Simulation summary

isolated Al⁰–As⁰ atom pair, lowest electronic state found; scalar-relativistic r2SCAN; E_HOMO at R = 0.2 Å: -4.33 eV; E_HOMO at R = 0.25 Å: -3.72 eV; E_HOMO at R = 0.3 Å: -2.28 eV; E_HOMO at R = 0.35 Å: -2.34 eV; E_HOMO at R = 0.4 Å: -3.13 eV; E_HOMO at R = 0.45 Å: -3.64 eV